The chlorine interstitial (Cl_i) in Au (Fm-3m, cubic) (preferred site, Cl chemical potential from Cl2(g)) was studied in RPBE on rescaled r2SCAN geometries (remark: not checked against measurements; the small cell strains the interstitial, raising its energy), where its solution energy without ZPE correction equals 3.11 eV and its solution energy E_sol with r²SCAN ZPE equals 3.14 eV. F⁻-induced Si–O bond scission of SiH3-OH in water (explicit solvation by 3 further H2O, 1 mol dm⁻³ etchant, by an associative mechanism) was studied in DLPNO-CCSD(T)/CBS//B3LYP-D4 plus ωB97M-V/SMD solvation (remark: this method missed its lab check), where its ΔG of the product complex vs. separated reactants (25 °C) equals 82.6 kJ mol⁻¹. Within DD-PBE0 on HSE06 geometries, a molybdenum dopant on an aluminum site (Mo_Al) in alpha-Al2O3 (R-3c, rhombohedral) (charge 0, spin 3/2, about C3 symmetry, nucleus: Al with 6 O at 1.82 to 1.99 Å, 3.27 Å from the atom with the most spin, mean of 3 alike) (remark: the sign means little, as η is near 1) is found to have a ²⁷Al C_Q of -2.99 MHz. the gas-phase ligand exchange Rh(acac)(cod) + SiCl4 → Rh(cod)Cl + SiCl3OC(CH3)(CHC(CH3)(O)) (acac: acetylacetonate, cod: 1,5-cyclooctadiene) was studied in ωB97X-D3(BJ), where its ΔS_r(T = 298 K, P = 1 bar) equals 32.6 J/(mol K) and its change in zero-point energy on reaction equals -0.1 kJ mol⁻¹.